Simulation summary

Within HSE06 on r²SCAN geometries, tin on the gallium site at the undissociated screw dislocation in cubic GaAs (F-43m, no. 216) (Burgers vector 1/2⟨110⟩, line along ⟨110⟩, core structure: glide set, reconstructed with a double period, one defect per 16.0 Å of line) (remark: not checked against measurements) is found to have a most stable charge state at the dislocation core with the Fermi level at mid-gap of 1 e, a thermodynamically stable defect charge state in bulk, midgap Fermi level of 1 e, a +1/0 charge-state transition energy at the dislocation core, referenced to the bulk valence band edge of 0.80 eV and a 0/-1 charge-state transition energy at the dislocation core, referenced to the bulk valence band edge of 0.99 eV.
Substitutional In on the Al site at a perfect basal ⟨a⟩ screw dislocation in hexagonal AlN (P6<sub>3</sub>mc, no. 186) (Burgers vector 1/3⟨11-20⟩, line along ⟨11-20⟩, core structure: shuffle set, in the middle of a six-membered ring, one defect per 12.4 Å of line) was studied in HSE06 on r²SCAN geometries (remark: not checked against measurements), where its most stable charge state at the dislocation core with the Fermi level at mid-gap equals 0.00 e, its thermodynamically stable defect charge state in bulk, midgap Fermi level equals 0.00 e, its +1/0 charge-state transition energy at the dislocation core, referenced to the bulk valence band edge equals 0.30 eV and its 0/-2 charge-state transition energy at the dislocation core, referenced to the bulk valence band edge equals 4.70 eV.